Simulation summary

[PBEsol ΔSCF on r²SCAN+rVV10 geometries] β-Si3N4 (0001) with surface densities of 6.0 nm⁻² for NH2 and 6.0 nm⁻² for NH, N atom (in C4H14HfN3; bonded to 2 C and Hf; one of 2 alike) of the adsorbed product of the step N-Hf(NMe2)3* + NH3 → N-Hf(NH2)(NMe2)2* + HNMe2 (earlier: Hf(NMe2)4 binds at N-H and loses NMe2 as HNMe2), adsorbed at an areal density of 0.67/nm² (remark: its lab check passed, but had no case like this; the product may have lower forms): BE(N 1s) relative to E_vac of the surface prior to adsorption (single-line experimental calibration) = 401.35 eV, N 1s binding energy shift relative to the substrate peak = 0.80 eV